According to r2SCAN+rVV10, Hg3Se2S (space group Cc, #9) has a Wulff shape elongation of 1.01, a Wulff shape flatness of 1.05, a percentage of total facet area from the dominant form in the equilibrium morphology of 30 %, a weighted surface energy of the Wulff shape of 0.33 J/m2, a 5 nm particle formation energy of -0.143 eV per atom and a Wadell sphericity of the Wulff polyhedron of 0.92.